We ran HSE06 hybrid DFT on IrCu2In3 [C2/m] and found that its electronic density of states near the Fermi level (within about 0.4 eV) is 0.254 states/eV per atom.